Relaxed structures from a DFT study of a Si vacancy near the interface of pseudomorphic Si on Si0.75Ge0.25(001)

They can include metastable forms and reference structures, such as a clean host or a free molecule. Learned potentials proposed many of the starting structures, and made any amorphous part.

A periodic cell (Ge30Si209, charge -1, net moment 1 μB), relaxed in r2SCAN:
239
Lattice="12.287 0 0 0 12.287 0 0 0 32.6992" pbc="T T T"
Si 7.989 0.595 0.703
Si 11.672 1.863 0.708
Si 3.067 3.053 0.726
Si 6.743 4.318 0.705
Ge 10.441 5.517 0.73
Si 1.849 6.736 0.723
Si 5.522 7.989 0.722
Ge 9.207 9.208 0.732
Ge 0.637 10.397 0.705
Si 4.31 11.664 0.729
Ge 0.016 0.018 2.094
Si 3.696 1.219 2.088
Ge 7.378 2.456 2.091
Si 11.072 3.659 2.116
Si 2.434 4.887 2.072
Si 6.162 6.154 2.066
Si 9.838 7.363 2.133
Si 1.242 8.548 2.112
Si 4.904 9.82 2.094
Si 8.552 11.07 2.097
Ge 4.294 5.532 3.448
Si 7.982 6.754 3.446
Si 1.884 0.607 3.468
Si 5.522 1.803 3.464
Si 9.247 3.049 3.479
Si 0.613 4.304 3.461
Si 11.69 7.958 3.475
Si 3.069 9.208 3.463
Si 6.733 10.439 3.464
Ge 10.406 11.667 3.494
Si 0.006 6.123 4.848
Si 3.65 7.378 4.833
Si 7.362 8.582 4.784
Si 11.075 9.792 4.818
Si 2.494 11.066 4.812
Si 6.147 12.28 4.834
Si 9.81 1.246 4.884
Ge 1.234 2.447 4.867
Ge 4.921 3.643 4.882
Ge 8.595 4.896 4.865
Si 7.96 0.645 6.212
Si 11.644 1.836 6.249
Si 10.475 5.503 6.231
Si 1.846 6.728 6.208
Ge 5.533 7.941 6.197
Ge 9.219 9.161 6.184
Ge 0.629 10.457 6.2
Si 4.301 11.719 6.189
Si 3.082 3.04 6.291
Si 6.766 4.224 6.296
Si 1.228 8.569 7.549
Si 0.003 0.023 7.61
Si 3.725 1.211 7.616
Si 11.056 3.676 7.609
Si 2.468 4.902 7.595
Si 6.138 6.081 7.598
Si 9.81 7.31 7.584
Ge 4.946 9.877 7.572
Ge 8.601 11.07 7.581
Si 7.329 2.384 7.659
Si 1.867 0.63 8.936
Si 9.191 3.054 8.944
Si 7.966 6.735 8.93
Si 0.625 4.297 8.953
Si 4.327 5.419 8.963
Ge 11.663 7.989 8.953
Ge 3.045 9.223 8.951
Si 6.732 10.586 8.986
Si 10.462 11.692 8.97
Ge 6.078 0.426 10.036
Si 9.812 1.232 10.314
Si 1.275 2.469 10.3
Si 4.944 3.567 10.31
Si 8.553 4.896 10.29
Si 0.027 6.129 10.321
Ge 3.706 7.307 10.334
Ge 7.361 8.647 10.293
Si 11.053 9.861 10.344
Si 2.419 11.093 10.317
Si 7.946 0.654 11.632
Ge 4.336 11.764 11.587
Ge 11.699 1.816 11.665
Si 3.09 3.084 11.68
Si 6.733 4.288 11.668
Ge 10.41 5.563 11.656
Si 1.832 6.734 11.713
Si 5.552 7.96 11.708
Si 9.21 9.262 11.694
Si 0.618 10.445 11.687
Si 3.644 1.244 13.045
Si 7.397 2.477 13.026
Si 9.782 7.417 13.044
Si 1.253 8.609 13.03
Ge 4.929 9.854 13.04
Si 8.578 11.111 13.022
Ge 11.057 3.696 13.087
Si 2.47 4.909 13.06
Si 6.153 6.127 13.059
Si 0.008 12.252 13.073
Si 1.847 0.582 14.413
Ge 5.525 1.855 14.412
Si 9.175 3.106 14.436
Si 0.65 4.305 14.423
Si 4.305 5.537 14.42
Si 7.977 6.773 14.425
Ge 11.659 8.028 14.402
Si 3.061 9.216 14.424
Si 6.788 10.467 14.43
Si 10.427 11.676 14.394
Ge 9.808 1.238 15.796
Ge 1.241 2.444 15.803
Si 4.918 3.72 15.805
Si 8.591 4.941 15.794
Ge 0.014 6.138 15.816
Si 3.695 7.381 15.778
Si 7.378 8.617 15.782
Si 11.037 9.875 15.798
Si 2.453 11.049 15.787
Si 6.139 12.274 15.802
Si 5.534 8.001 17.138
Si 0.606 10.46 17.147
Si 4.292 11.669 17.146
Si 7.95 0.606 17.179
Si 11.664 1.849 17.191
Si 3.104 3.088 17.175
Si 6.758 4.32 17.155
Si 10.419 5.525 17.174
Si 1.882 6.777 17.174
Si 9.211 9.224 17.152
Si 12.286 0.003 18.522
Si 3.695 1.23 18.511
Si 7.364 2.469 18.512
Si 11.049 3.692 18.529
Si 2.467 4.924 18.523
Si 6.143 6.161 18.508
Si 9.826 7.382 18.512
Si 1.23 8.618 18.508
Si 4.912 9.833 18.507
Si 8.592 11.056 18.52
Si 1.847 0.621 19.866
Si 5.529 1.847 19.872
Si 9.206 3.072 19.874
Si 0.615 4.31 19.868
Si 4.307 5.539 19.873
Si 7.983 6.769 19.867
Si 11.674 7.991 19.862
Si 3.071 9.226 19.866
Si 6.751 10.443 19.871
Si 10.44 11.672 19.87
Si 6.145 0.003 21.223
Si 9.826 1.228 21.224
Si 1.229 2.464 21.22
Si 4.915 3.691 21.224
Si 8.596 4.921 21.221
Si 0 6.151 21.222
Si 3.684 7.381 21.223
Si 7.367 8.604 21.227
Si 11.057 9.83 21.222
Si 2.46 11.066 21.223
Si 7.986 0.612 22.579
Si 11.672 1.845 22.573
Si 3.07 3.077 22.575
Si 6.758 4.302 22.578
Si 10.442 5.532 22.573
Si 1.842 6.763 22.576
Si 5.526 7.989 22.579
Si 9.214 9.216 22.578
Si 0.614 10.447 22.574
Si 4.301 11.677 22.578
Si 12.286 0.003 23.929
Si 3.685 1.233 23.929
Si 7.372 2.457 23.93
Si 11.057 3.688 23.928
Si 2.455 4.918 23.929
Si 6.141 6.144 23.932
Si 9.829 7.372 23.93
Si 1.227 8.605 23.93
Si 4.914 9.833 23.931
Si 8.601 11.058 23.934
Si 1.842 0.617 25.283
Si 5.529 1.842 25.282
Si 9.215 3.069 25.283
Si 0.613 4.302 25.283
Si 4.299 5.528 25.283
Si 7.987 6.755 25.284
Si 11.671 7.987 25.284
Si 3.071 9.218 25.283
Si 6.757 10.442 25.285
Si 10.445 11.673 25.286
Si 9.829 1.228 26.642
Si 1.228 2.459 26.638
Si 4.914 3.684 26.636
Si 8.598 4.91 26.638
Si 12.285 6.143 26.639
Si 3.685 7.372 26.634
Si 7.374 8.598 26.637
Si 11.059 9.829 26.639
Si 2.457 11.06 26.636
Si 6.141 12.285 26.638
Si 7.983 0.611 27.992
Si 11.674 1.843 27.995
Si 3.073 3.07 27.991
Si 6.755 4.294 27.992
Si 10.441 5.522 27.991
Si 1.844 6.758 27.989
Si 5.53 7.98 27.985
Si 9.216 9.213 27.993
Si 0.617 10.442 27.99
Si 4.299 11.671 27.993
Si 3.686 1.228 29.348
Si 7.366 2.45 29.348
Si 2.459 4.915 29.343
Si 6.136 6.136 29.342
Si 9.825 7.365 29.342
Si 1.233 8.6 29.344
Si 4.918 9.822 29.337
Si 8.6 11.057 29.348
Si 0.004 12.284 29.344
Si 11.057 3.683 29.353
Si 1.845 0.61 30.703
Si 5.525 1.838 30.71
Si 9.209 3.062 30.701
Si 0.621 4.298 30.699
Si 4.296 5.525 30.705
Si 7.977 6.752 30.692
Si 11.672 7.976 30.688
Si 3.083 9.204 30.696
Si 6.754 10.438 30.697
Si 10.448 11.674 30.695
Si 8.574 4.905 32.04
Si 0.02 6.146 32.047
Si 7.344 8.587 32.045
Si 11.055 9.818 32.025
Si 2.497 11.055 32.041
Si 9.833 1.222 32.061
Si 1.231 2.455 32.056
Si 4.903 3.682 32.065
Si 3.685 7.365 32.067
Si 6.144 12.277 32.06

A periodic cell (Ge30Si209), relaxed in r2SCAN:
239
Lattice="12.287 0 0 0 12.287 0 0 0 32.6992" pbc="T T T"
Si 7.987 0.606 0.708
Si 11.67 1.869 0.722
Si 3.066 3.054 0.731
Si 6.745 4.321 0.713
Si 1.846 6.74 0.735
Si 5.52 7.997 0.739
Ge 9.205 9.221 0.743
Ge 0.619 10.418 0.73
Si 4.306 11.673 0.738
Ge 10.453 5.51 0.754
Ge 12.277 0.04 2.137
Si 3.694 1.226 2.1
Ge 7.376 2.462 2.104
Si 2.431 4.883 2.08
Si 6.16 6.154 2.076
Si 9.843 7.369 2.132
Si 1.237 8.561 2.118
Si 4.905 9.836 2.108
Si 8.549 11.088 2.107
Si 11.09 3.648 2.154
Si 7.984 6.771 3.442
Si 1.885 0.612 3.488
Si 5.519 1.811 3.479
Si 9.242 3.055 3.5
Si 0.645 4.286 3.507
Ge 4.288 5.52 3.453
Si 11.687 7.967 3.478
Si 3.066 9.214 3.466
Si 6.734 10.473 3.478
Ge 10.362 11.703 3.549
Si 0.016 6.13 4.847
Si 3.642 7.371 4.817
Si 7.368 8.608 4.768
Si 11.063 9.802 4.819
Si 2.479 11.063 4.821
Si 6.138 0.02 4.873
Ge 1.288 2.424 4.944
Ge 4.926 3.642 4.907
Ge 8.617 4.925 4.857
Si 9.744 1.288 4.973
Ge 5.532 7.952 6.143
Si 10.486 5.528 6.229
Si 1.855 6.716 6.205
Ge 9.207 9.19 6.185
Ge 0.618 10.446 6.199
Si 4.292 11.697 6.2
Si 11.643 1.843 6.271
Si 6.774 4.302 6.277
Si 7.845 0.747 6.358
Si 3.18 2.977 6.413
Si 1.224 8.557 7.543
Ge 4.924 9.831 7.535
Si 12.279 0.009 7.605
Si 11.069 3.701 7.604
Si 2.489 4.893 7.6
Si 6.147 6.148 7.565
Si 9.814 7.335 7.578
Ge 8.582 11.104 7.588
Si 3.842 1.082 7.789
Si 7.199 2.599 7.829
Si 1.852 0.588 8.947
Si 4.349 5.49 8.924
Si 7.981 6.736 8.919
Ge 3.036 9.21 8.943
Si 6.723 10.468 8.939
Si 9.208 3.11 8.955
Si 0.639 4.298 8.954
Ge 11.665 7.989 8.953
Si 10.453 11.692 8.973
Ge 5.909 0.164 10.02
Si 5.151 3.609 10.095
Si 9.797 1.25 10.283
Si 1.293 2.455 10.277
Si 8.611 4.939 10.31
Si 0.049 6.134 10.317
Ge 3.709 7.323 10.342
Ge 7.366 8.604 10.309
Si 11.033 9.854 10.341
Si 2.36 11.045 10.329
Si 7.875 0.69 11.54
Si 3.219 3.038 11.527
Si 6.778 4.323 11.645
Ge 4.243 11.677 11.642
Ge 11.698 1.817 11.651
Ge 10.451 5.59 11.671
Si 1.849 6.722 11.708
Si 5.551 7.95 11.711
Si 9.2 9.262 11.693
Si 0.581 10.414 11.702
Si 3.655 1.252 13.011
Si 7.38 2.484 12.99
Si 2.542 4.86 12.975
Si 1.248 8.587 13.036
Si 8.53 11.13 12.968
Ge 11.07 3.695 13.075
Si 6.156 6.126 13.056
Si 9.79 7.428 13.053
Ge 4.925 9.808 13.072
Si 12.284 12.251 13.06
Si 1.847 0.591 14.386
Ge 5.527 1.852 14.396
Si 9.176 3.095 14.406
Si 0.699 4.279 14.368
Si 4.311 5.521 14.404
Si 7.984 6.768 14.417
Ge 11.661 8.022 14.413
Si 3.045 9.198 14.435
Si 6.786 10.47 14.423
Si 10.398 11.687 14.358
Ge 9.802 1.237 15.782
Ge 1.247 2.441 15.79
Si 4.921 3.712 15.795
Si 8.592 4.927 15.776
Ge 0.041 6.113 15.783
Si 3.693 7.362 15.773
Si 7.38 8.614 15.771
Si 11.022 9.884 15.776
Si 2.453 11.057 15.769
Si 6.137 12.276 15.795
Si 6.761 4.314 17.145
Si 10.434 5.506 17.145
Si 5.534 7.995 17.126
Si 9.211 9.221 17.142
Si 0.598 10.471 17.125
Si 4.29 11.669 17.138
Si 7.949 0.604 17.171
Si 11.664 1.847 17.174
Si 3.107 3.083 17.167
Si 1.882 6.766 17.169
Si 12.284 0.004 18.512
Si 3.695 1.227 18.507
Si 7.365 2.465 18.508
Si 11.051 3.686 18.519
Si 2.469 4.918 18.52
Si 6.146 6.156 18.498
Si 9.836 7.37 18.488
Si 1.224 8.619 18.487
Si 4.909 9.829 18.495
Si 8.59 11.053 18.513
Si 11.675 7.989 19.849
Si 1.845 0.62 19.86
Si 5.53 1.845 19.868
Si 9.208 3.069 19.868
Si 0.615 4.305 19.863
Si 4.31 5.536 19.867
Si 7.991 6.763 19.852
Si 3.066 9.224 19.853
Si 6.748 10.44 19.863
Si 10.439 11.671 19.862
Si 6.144 -0.001 21.219
Si 9.826 1.226 21.22
Si 1.228 2.461 21.217
Si 4.916 3.69 21.221
Si 8.598 4.919 21.215
Si 0 6.15 21.214
Si 3.682 7.38 21.213
Si 7.371 8.6 21.216
Si 11.056 9.827 21.213
Si 2.458 11.063 21.216
Si 7.986 0.611 22.576
Si 11.671 1.844 22.572
Si 3.07 3.076 22.573
Si 6.759 4.302 22.575
Si 10.443 5.532 22.569
Si 1.842 6.762 22.571
Si 5.527 7.988 22.571
Si 9.214 9.215 22.572
Si 0.613 10.445 22.569
Si 4.3 11.675 22.574
Si 12.285 0 23.927
Si 3.684 1.232 23.928
Si 7.372 2.457 23.929
Si 11.056 3.688 23.926
Si 2.455 4.918 23.928
Si 6.14 6.145 23.928
Si 9.828 7.372 23.928
Si 1.227 8.604 23.928
Si 4.915 9.831 23.928
Si 8.601 11.056 23.932
Si 1.841 0.616 25.283
Si 5.528 1.843 25.283
Si 9.215 3.071 25.284
Si 0.612 4.303 25.283
Si 4.298 5.53 25.283
Si 7.985 6.758 25.284
Si 11.671 7.987 25.283
Si 3.071 9.217 25.282
Si 6.757 10.442 25.285
Si 10.444 11.673 25.286
Si 6.14 -0.001 26.639
Si 9.829 1.229 26.642
Si 1.228 2.46 26.639
Si 4.914 3.686 26.637
Si 8.597 4.912 26.64
Si 12.284 6.145 26.641
Si 3.685 7.373 26.638
Si 7.372 8.6 26.641
Si 11.057 9.829 26.641
Si 2.456 11.06 26.638
Si 7.982 0.613 27.994
Si 11.673 1.845 27.996
Si 3.073 3.073 27.994
Si 6.754 4.298 27.996
Si 10.44 5.527 27.995
Si 1.843 6.76 27.994
Si 5.528 7.983 27.994
Si 9.214 9.216 27.997
Si 0.615 10.443 27.993
Si 4.297 11.672 27.997
Si 0.003 0 29.347
Si 2.46 4.917 29.349
Si 9.824 7.369 29.35
Si 4.912 9.825 29.348
Si 3.684 1.231 29.352
Si 7.366 2.454 29.352
Si 11.058 3.687 29.356
Si 6.139 6.139 29.353
Si 1.23 8.602 29.352
Si 8.597 11.06 29.353
Si 1.842 0.614 30.707
Si 5.524 1.843 30.713
Si 9.211 3.066 30.705
Si 0.621 4.301 30.705
Si 4.297 5.531 30.715
Si 7.981 6.755 30.707
Si 11.671 7.98 30.699
Si 3.075 9.211 30.712
Si 6.751 10.443 30.705
Si 10.445 11.68 30.7
Si 11.052 9.828 32.034
Si 9.832 1.23 32.068
Si 1.229 2.456 32.064
Si 4.904 3.685 32.072
Si 8.583 4.904 32.055
Si 0.021 6.147 32.057
Si 3.684 7.371 32.081
Si 7.342 8.592 32.057
Si 2.485 11.066 32.058
Si 6.141 12.284 32.066

A periodic cell (Ge30Si209), relaxed in r2SCAN:
239
Lattice="12.287 0 0 0 12.287 0 0 0 32.6992" pbc="T T T"
Si 7.979 0.597 0.713
Si 11.664 1.867 0.725
Si 3.065 3.058 0.736
Si 6.736 4.318 0.714
Ge 10.432 5.519 0.741
Si 1.857 6.751 0.749
Si 5.516 7.993 0.741
Ge 0.631 10.403 0.719
Si 4.305 11.671 0.739
Ge 9.185 9.2 0.76
Ge 0.012 0.022 2.112
Si 3.695 1.225 2.099
Ge 7.364 2.457 2.101
Si 11.056 3.662 2.13
Si 2.434 4.89 2.087
Si 6.155 6.151 2.08
Si 1.254 8.573 2.14
Si 4.9 9.831 2.11
Si 8.536 11.075 2.113
Si 9.816 7.345 2.161
Si 1.887 0.617 3.484
Si 5.515 1.807 3.485
Si 9.228 3.045 3.495
Si 0.602 4.312 3.463
Ge 4.293 5.535 3.468
Si 7.958 6.714 3.493
Si 11.684 7.962 3.466
Si 3.081 9.256 3.509
Si 6.72 10.447 3.488
Ge 10.394 11.67 3.506
Si 12.267 6.13 4.839
Si 3.64 7.391 4.838
Si 7.359 8.578 4.788
Si 11.091 9.793 4.807
Si 6.139 0.006 4.872
Si 9.801 1.25 4.895
Ge 1.211 2.454 4.863
Ge 4.905 3.639 4.912
Ge 8.548 4.834 4.942
Si 2.528 11.133 4.888
Si 7.97 0.613 6.239
Si 11.635 1.839 6.244
Si 10.46 5.489 6.235
Si 1.809 6.766 6.189
Ge 5.527 7.946 6.195
Ge 9.246 9.124 6.16
Ge 0.632 10.478 6.202
Si 3.033 3.089 6.292
Si 4.333 11.849 6.32
Si 6.705 4.119 6.423
Si 1.218 8.592 7.546
Si 0.003 0.038 7.599
Si 11.046 3.668 7.601
Si 2.409 4.956 7.57
Si 6.115 6.075 7.608
Si 9.813 7.295 7.584
Ge 4.948 9.897 7.574
Ge 8.664 11.024 7.552
Si 3.742 1.434 7.788
Si 7.295 2.201 7.851
Si 1.842 0.676 8.943
Si 4.257 5.483 8.933
Si 7.969 6.702 8.919
Ge 11.661 7.99 8.948
Ge 3.04 9.245 8.941
Si 6.813 10.481 8.938
Si 9.213 3.02 8.966
Si 0.598 4.307 8.954
Si 10.488 11.683 8.973
Ge 6.334 0.313 9.978
Si 4.788 3.522 10.111
Si 9.872 1.221 10.331
Si 1.232 2.487 10.315
Si 8.541 4.864 10.279
Si 0.006 6.133 10.319
Ge 3.677 7.344 10.339
Ge 7.398 8.594 10.305
Si 11.079 9.859 10.342
Si 2.43 11.128 10.289
Si 6.66 4.2 11.537
Ge 4.378 11.839 11.49
Si 8.039 0.642 11.664
Ge 11.709 1.821 11.703
Si 3.06 3.1 11.652
Ge 10.393 5.551 11.653
Si 1.811 6.745 11.709
Si 5.551 7.955 11.689
Si 9.24 9.246 11.694
Si 0.644 10.458 11.683
Si 3.667 1.269 13.007
Si 7.379 2.476 12.99
Si 2.464 4.924 13.046
Si 6.126 6.072 12.986
Si 9.788 7.402 13.044
Si 1.256 8.621 13.026
Ge 4.963 9.892 12.981
Si 8.611 11.079 13.035
Ge 11.047 3.702 13.096
Si 0.028 12.25 13.08
Si 1.876 0.581 14.393
Ge 5.531 1.855 14.399
Si 9.156 3.109 14.418
Si 0.653 4.303 14.414
Si 4.306 5.532 14.399
Si 7.957 6.74 14.378
Ge 11.664 8.026 14.402
Si 3.084 9.242 14.385
Si 6.798 10.467 14.418
Si 10.45 11.673 14.402
Si 3.713 7.395 15.745
Si 7.369 8.594 15.75
Ge 9.803 1.241 15.781
Ge 1.256 2.442 15.787
Si 4.922 3.721 15.792
Si 8.584 4.939 15.782
Ge 0.025 6.138 15.809
Si 11.044 9.869 15.8
Si 2.47 11.053 15.774
Si 6.145 12.274 15.792
Si 6.758 4.32 17.149
Si 5.538 8 17.127
Si 9.204 9.211 17.13
Si 0.618 10.461 17.136
Si 4.301 11.67 17.141
Si 7.953 0.605 17.171
Si 11.669 1.85 17.17
Si 3.112 3.09 17.166
Si 10.421 5.524 17.158
Si 1.898 6.787 17.153
Si 0.002 0.004 18.508
Si 3.7 1.231 18.505
Si 7.366 2.468 18.506
Si 11.054 3.692 18.514
Si 2.477 4.932 18.509
Si 6.144 6.161 18.502
Si 9.827 7.379 18.5
Si 1.239 8.619 18.499
Si 4.917 9.832 18.5
Si 8.59 11.048 18.505
Si 11.678 7.992 19.849
Si 1.848 0.624 19.857
Si 5.533 1.848 19.869
Si 9.211 3.072 19.864
Si 0.62 4.316 19.854
Si 4.311 5.541 19.87
Si 7.986 6.768 19.861
Si 3.076 9.226 19.861
Si 6.754 10.442 19.866
Si 10.441 11.668 19.855
Si 6.147 0.003 21.22
Si 9.827 1.226 21.214
Si 1.231 2.468 21.21
Si 4.917 3.693 21.222
Si 8.599 4.92 21.215
Si 0.001 6.153 21.213
Si 3.686 7.382 21.221
Si 7.37 8.604 21.224
Si 11.059 9.83 21.213
Si 2.461 11.069 21.217
Si 7.989 0.613 22.576
Si 11.674 1.847 22.565
Si 3.071 3.079 22.572
Si 6.76 4.304 22.576
Si 10.444 5.534 22.568
Si 1.842 6.765 22.573
Si 5.528 7.991 22.578
Si 9.217 9.218 22.574
Si 0.615 10.449 22.569
Si 4.302 11.679 22.575
Si -0.001 0.005 23.926
Si 3.684 1.235 23.929
Si 7.373 2.458 23.929
Si 11.057 3.688 23.925
Si 2.454 4.919 23.929
Si 6.142 6.145 23.932
Si 9.829 7.373 23.928
Si 1.226 8.607 23.929
Si 4.914 9.835 23.931
Si 8.603 11.06 23.933
Si 1.841 0.619 25.284
Si 5.528 1.844 25.283
Si 9.216 3.071 25.284
Si 0.611 4.303 25.285
Si 4.297 5.53 25.284
Si 7.987 6.758 25.285
Si 11.671 7.989 25.285
Si 3.069 9.22 25.284
Si 6.758 10.445 25.286
Si 10.446 11.677 25.287
Si 6.139 0 26.641
Si 9.829 1.231 26.646
Si 1.224 2.46 26.643
Si 4.911 3.686 26.639
Si 8.598 4.912 26.641
Si 12.282 6.145 26.642
Si 3.681 7.374 26.637
Si 7.373 8.6 26.64
Si 11.057 9.831 26.642
Si 2.454 11.062 26.64
Si 7.981 0.612 27.997
Si 11.672 1.845 28.005
Si 3.07 3.074 27.996
Si 6.753 4.296 27.995
Si 10.439 5.525 27.998
Si 1.84 6.761 27.996
Si 5.527 7.983 27.989
Si 9.214 9.215 27.999
Si 0.614 10.445 27.997
Si 4.295 11.674 27.997
Si 6.133 6.139 29.347
Si 4.913 9.824 29.343
Si 3.68 1.231 29.354
Si 7.364 2.452 29.353
Si 11.056 3.688 29.364
Si 2.455 4.918 29.351
Si 9.822 7.367 29.352
Si 1.227 8.603 29.355
Si 8.596 11.058 29.355
Si 12.285 12.283 29.357
Si 1.84 0.614 30.712
Si 5.521 1.841 30.714
Si 9.206 3.063 30.71
Si 0.62 4.307 30.715
Si 4.294 5.529 30.712
Si 7.971 6.755 30.701
Si 11.668 7.979 30.703
Si 3.079 9.208 30.707
Si 6.748 10.44 30.704
Si 10.44 11.67 30.712
Si 8.568 4.906 32.048
Si 11.042 9.813 32.05
Si 9.827 1.223 32.074
Si 1.226 2.459 32.07
Si 4.898 3.684 32.07
Si 0.021 6.156 32.072
Si 3.684 7.369 32.079
Si 7.334 8.588 32.056
Si 2.491 11.061 32.051
Si 6.137 12.28 32.065

A periodic cell (Ge30Si209, charge +1, net moment 1 μB), relaxed in r2SCAN:
239
Lattice="12.287 0 0 0 12.287 0 0 0 32.6992" pbc="T T T"
Si 7.987 0.585 0.699
Si 11.666 1.858 0.709
Si 3.065 3.045 0.719
Si 6.741 4.308 0.699
Ge 10.439 5.507 0.73
Si 1.853 6.729 0.722
Si 5.522 7.979 0.721
Ge 9.2 9.186 0.741
Ge 0.633 10.389 0.705
Si 4.308 11.656 0.724
Ge 0.004 0.011 2.093
Si 3.695 1.212 2.078
Ge 7.373 2.446 2.083
Si 11.062 3.647 2.12
Si 2.433 4.876 2.068
Si 6.162 6.141 2.063
Si 9.826 7.334 2.147
Si 1.242 8.542 2.11
Si 4.903 9.811 2.087
Si 8.55 11.059 2.09
Ge 4.292 5.526 3.439
Si 1.886 0.6 3.46
Si 5.519 1.792 3.456
Si 9.233 3.036 3.484
Si 0.609 4.303 3.456
Si 7.965 6.713 3.471
Si 11.688 7.944 3.464
Si 3.075 9.2 3.461
Si 6.735 10.421 3.454
Ge 10.396 11.658 3.499
Si 12.278 6.114 4.843
Si 3.643 7.365 4.826
Si 7.363 8.566 4.776
Si 11.081 9.777 4.802
Si 2.481 11.061 4.807
Si 6.156 12.269 4.818
Si 9.799 1.241 4.888
Ge 1.21 2.429 4.851
Ge 4.922 3.634 4.87
Ge 8.566 4.842 4.913
Si 7.952 0.612 6.229
Si 10.462 5.488 6.233
Si 1.828 6.732 6.196
Ge 5.533 7.919 6.176
Ge 9.236 9.125 6.161
Ge 0.629 10.448 6.195
Si 4.327 11.695 6.179
Si 11.635 1.832 6.25
Si 3.069 3.081 6.268
Si 6.713 4.153 6.373
Si 3.596 1.188 7.516
Si 1.223 8.568 7.546
Si -0.001 0.016 7.589
Si 11.032 3.665 7.604
Si 2.43 4.918 7.594
Si 6.13 6.074 7.603
Si 9.815 7.297 7.583
Ge 4.948 9.846 7.562
Ge 8.65 11.033 7.551
Si 7.273 2.261 7.774
Si 4.286 5.489 8.945
Si 7.969 6.726 8.924
Ge 3.039 9.234 8.941
Si 6.784 10.511 8.931
Si 1.846 0.644 8.96
Si 9.176 3.038 8.97
Si 0.594 4.303 8.958
Ge 11.661 7.989 8.952
Si 10.477 11.685 8.976
Ge 6.223 0.308 10.016
Si 9.854 1.235 10.32
Si 1.263 2.493 10.306
Si 4.884 3.712 10.346
Si 8.558 4.9 10.294
Si 0.02 6.139 10.326
Ge 7.385 8.621 10.309
Si 11.071 9.861 10.345
Si 2.421 11.099 10.305
Ge 3.687 7.347 10.351
Ge 4.336 11.824 11.546
Si 8.005 0.683 11.652
Ge 11.714 1.83 11.691
Si 3.067 3.108 11.694
Si 6.741 4.31 11.67
Ge 10.411 5.571 11.664
Si 1.82 6.75 11.719
Si 5.552 7.978 11.703
Si 9.229 9.267 11.698
Si 0.628 10.456 11.695
Si 3.661 1.278 13.043
Si 7.39 2.497 13.031
Si 1.255 8.624 13.037
Ge 4.956 9.891 13.016
Si 8.589 11.107 13.027
Ge 11.058 3.71 13.098
Si 2.463 4.939 13.074
Si 6.149 6.149 13.066
Si 9.789 7.424 13.053
Si 0.021 12.261 13.081
Si 1.861 0.592 14.412
Ge 5.533 1.871 14.424
Si 9.177 3.118 14.441
Si 0.65 4.318 14.435
Si 4.307 5.553 14.426
Si 7.981 6.785 14.427
Ge 11.663 8.039 14.412
Si 3.072 9.248 14.407
Si 6.796 10.487 14.433
Si 10.438 11.693 14.399
Si 6.144 0.001 15.81
Ge 9.81 1.25 15.801
Ge 1.251 2.455 15.804
Si 4.922 3.737 15.812
Si 8.591 4.953 15.798
Ge 0.017 6.153 15.824
Si 3.707 7.408 15.77
Si 7.378 8.629 15.784
Si 11.037 9.887 15.802
Si 2.464 11.064 15.788
Si 5.538 8.015 17.142
Si 0.611 10.473 17.145
Si 7.955 0.617 17.185
Si 11.671 1.859 17.19
Si 3.11 3.1 17.18
Si 6.762 4.332 17.162
Si 10.421 5.535 17.177
Si 1.891 6.798 17.17
Si 9.212 9.236 17.154
Si 4.298 11.68 17.153
Si 0.003 0.013 18.523
Si 3.699 1.241 18.515
Si 7.368 2.479 18.517
Si 11.054 3.702 18.529
Si 2.474 4.941 18.521
Si 6.145 6.173 18.511
Si 9.827 7.393 18.514
Si 1.232 8.631 18.509
Si 4.915 9.844 18.512
Si 8.594 11.066 18.525
Si 1.851 0.63 19.868
Si 5.534 1.855 19.876
Si 9.212 3.08 19.876
Si 0.621 4.322 19.866
Si 4.311 5.549 19.876
Si 7.986 6.777 19.87
Si 11.677 8 19.861
Si 3.073 9.235 19.869
Si 6.754 10.451 19.876
Si 10.444 11.679 19.871
Si 6.147 0.01 21.227
Si 9.829 1.235 21.225
Si 1.232 2.473 21.218
Si 4.917 3.699 21.227
Si 8.599 4.928 21.222
Si 0.001 6.159 21.222
Si 3.685 7.388 21.225
Si 7.369 8.611 21.231
Si 11.059 9.837 21.223
Si 2.462 11.074 21.225
Si 7.99 0.617 22.581
Si 11.676 1.851 22.572
Si 3.073 3.082 22.576
Si 6.761 4.307 22.579
Si 10.445 5.537 22.573
Si 1.844 6.768 22.578
Si 5.528 7.994 22.581
Si 9.217 9.221 22.579
Si 0.616 10.452 22.575
Si 4.303 11.682 22.58
Si 0 0.007 23.929
Si 3.686 1.237 23.931
Si 7.374 2.461 23.931
Si 11.058 3.692 23.928
Si 2.455 4.921 23.931
Si 6.142 6.148 23.933
Si 9.83 7.375 23.931
Si 1.228 8.608 23.931
Si 4.915 9.837 23.933
Si 8.603 11.062 23.935
Si 1.843 0.618 25.283
Si 5.53 1.843 25.283
Si 9.218 3.071 25.283
Si 0.614 4.302 25.284
Si 4.3 5.529 25.284
Si 7.988 6.757 25.284
Si 11.673 7.988 25.284
Si 3.072 9.219 25.284
Si 6.759 10.444 25.286
Si 10.447 11.675 25.286
Si 9.83 1.229 26.642
Si 1.227 2.458 26.639
Si 4.913 3.684 26.636
Si 8.599 4.91 26.637
Si 12.285 6.143 26.639
Si 3.685 7.372 26.634
Si 7.374 8.598 26.637
Si 11.059 9.829 26.639
Si 2.456 11.06 26.637
Si 6.141 12.285 26.638
Si 7.984 0.608 27.991
Si 11.674 1.839 27.997
Si 3.073 3.068 27.99
Si 6.756 4.292 27.99
Si 10.442 5.52 27.991
Si 1.844 6.755 27.989
Si 5.53 7.978 27.985
Si 9.217 9.211 27.992
Si 0.617 10.439 27.991
Si 4.298 11.669 27.993
Si 3.683 1.225 29.347
Si 7.365 2.447 29.346
Si 2.458 4.911 29.342
Si 6.137 6.133 29.34
Si 9.825 7.361 29.342
Si 1.231 8.596 29.345
Si 4.916 9.818 29.337
Si 8.598 11.053 29.347
Si 0.001 12.278 29.347
Si 11.057 3.681 29.352
Si 1.842 0.604 30.701
Si 5.524 1.832 30.706
Si 9.209 3.056 30.698
Si 0.621 4.294 30.699
Si 4.297 5.519 30.701
Si 7.978 6.746 30.691
Si 11.673 7.969 30.689
Si 3.082 9.199 30.697
Si 6.754 10.432 30.696
Si 10.445 11.663 30.7
Si 8.573 4.896 32.038
Si 7.341 8.579 32.043
Si 11.048 9.804 32.031
Si 2.492 11.05 32.039
Si 9.829 1.215 32.059
Si 1.227 2.448 32.055
Si 4.901 3.675 32.059
Si 0.02 6.141 32.051
Si 3.686 7.358 32.064
Si 6.141 12.271 32.055
